DFT results

| Compound | Method | Remark | Result |
|---|---|---|---|
| 1L-In2Se3-tet/1L-HfS2 | r²SCAN+rVV10 with HSE06 band edges | - | electron barrier from the lower sheet into the upper 0.819 eV |
| CaF2(111)/graphene | r²SCAN+rVV10 | an idealized interface; this method failed its lab check | inverse interface capacitance with relaxed ions 8.0 m²/F; added equivalent oxide thickness with relaxed ions 2.8 Å |
| monoclinic HfZrO4(001) [ferroelectric hafnia (100)] covered by tetragonal HfO2(001) | r²SCAN+rVV10 with HSE06 band edges | - | valence offset (film less substrate) -0.28 eV; conduction offset (film less substrate) 0.31 eV |
| HgCdO2(100) covered by V2O5(001) | r²SCAN+rVV10 with HSE06 band edges | - | valence offset (film less substrate) -1.90 eV; conduction offset (film less substrate) -0.91 eV |